Calculated properties

Task: estimate the r²SCAN+rVV10 result for Y2VTe5 (yttrium vanadium telluride) (Pbam, no. 55).
Answer: ΔHf -1.1 eV/atom

Q: What does r²SCAN+rVV10 give for Ti2VTeSe4 (P-1)?
A: The cell volume per atom is 22 Å³/atom.

Q: What does r²SCAN give for Li2MnN2 (lithium manganese nitride) (P42/nmc, no. 137)?
A: The ΔHf is -0.5 eV/atom.

Task: estimate the r²SCAN+U result for Ba3O8PV (R3m, no. 160).
Answer: B0 80 GPa

Task: estimate the r²SCAN result for GeO5Zn3 (C2/m, no. 12).
Answer: magnetic moment per atom 0.0 μB per atom

Task: estimate the r²SCAN+rVV10 result for ScTi3Sb4 (scandium titanium antimonide) (P-3m1, no. 164).
Answer: density 6.18 g/cm3, E_compound − E_competing phases 9 meV per atom, cohesive energy 4.48 eV/atom and DOS at EF 0.53 per eV per atom

Q: What does r²SCAN+U+rVV10 give for K2O9Se2V (Cc, no. 9)?
A: The calculated Eg^dir is 2.92 eV.

Task: estimate the r²SCAN result for Zn3(PO4)2 (zinc orthophosphate) (P-1, no. 2).
Answer: rigidity modulus 41 GPa and elastic modulus (E) 107 GPa

Q: What does r²SCAN+DMFT at 600 K with a fixed double counting, paramagnetic give for Fe7Ge (iron germanide) (Im-3m, no. 229) (double counting: fixed, kelvin: 600)?
A: The energy gap from paramagnetic DMFT is 0.0 eV, the maximum persistent local magnetic moment along one axis in the paramagnetic state (DMFT) is 2.20 μ_B and the highest DMFT-calculated instantaneous local moment along the quantization axis is 2.55 μ_B.

Task: estimate the r²SCAN result for Tl4TiO4 (thallium titanium oxide) (P21/m, no. 11).
Answer: calculated Eg^dir 1.88 eV

Q: What does r²SCAN+U give for BaNiTeO6 (P312)?
A: The B0 is 106 GPa.

Q: What does r²SCAN+rVV10 give for Sn3S5 (tin sulfide) (Cmcm, no. 63)?
A: The ΔHf is -0.5 eV/atom.

Q: What does r²SCAN+rVV10 give for NiAs-type VTe (P63/mmc)?
A: The ΔHf is -0.6 eV/atom.

Task: estimate the r²SCAN+rVV10 result for YMoSe3 (yttrium molybdenum selenide) (P-1, no. 2) (remark: the magnetic order is undecided).
Answer: largest atom-resolved magnetic moment 0.56 μ_B, μ0M 0.00 T, modulus of the electron spin polarization P(EF) 0.00 % and magnetic energy difference ΔE = E_other − EFM (lowest-energy other order) -3 meV per magnetic atom

Q: What does derived from diffusion Monte Carlo on cohesion (with LDA's fixed nodes) and from the RPA on formation and cohesion (on r²SCAN's orbitals) give for Al4P6S18 (C2, no. 5)?
A: The cohesive-energy deficit in the random-phase approximation (RPA) is 0.14 eV/atom.

Q: What does r²SCAN+rVV10 give for SnSiO4 (P2)?
A: The cell volume per atom is 13 Å³/atom.

Task: estimate the r²SCAN result for Fe7Al intermetallic (R-3m, no. 166).
Answer: cell volume per atom 12 Å³/atom

Task: estimate the r²SCAN+U+rVV10 result for PbTiO2 (lead titanium oxide) (P21/c, no. 14) (non-spin-polarized).
Answer: ΔHf -2.4 eV/atom

Task: estimate the a learned potential, on a structure that the potential relaxed and DFT didn't result for Sr2TeO5 (Pnnm).
Answer: volume of the MLFF-optimized structure without DFT optimization 16.92 Å³/atom, formation energy from a machine-learning potential on its own relaxed structure without DFT relaxation -2.236 eV/atom and MLP-predicted formation energy with respect to competing phases for a structure relaxed by the MLP only, without DFT 195 meV per atom

Q: What does r²SCAN give for W4MoSi (tungsten molybdenum silicide) (P4/nmm, no. 129)?
A: The B0 is 293 GPa.

Q: What does r²SCAN give for Fe7Al8 intermetallic (P4/mmm, no. 123)?
A: The B0 is 105 GPa.

Q: What does GGA-PBEsol give for Al2Ge2O7 (P1, no. 1)?
A: The magnetic moment per atom is 0.0 μB per atom.

Task: estimate the r²SCAN+rVV10 result for Ag2PtMoTe6 (silver platinum molybdenum telluride) (P21/c, no. 14).
Answer: ΔHf -0.2 eV/atom

Task: estimate the r²SCAN result for MnFe2Co2 intermetallic (R-3m, no. 166).
Answer: largest atom-resolved magnetic moment 3.39 μ_B, μ0M 2.48 T, modulus of the electron spin polarization P(EF) 8 % and magnetic energy difference ΔE = E_other − EFM (lowest-energy other order) 182 meV per magnetic atom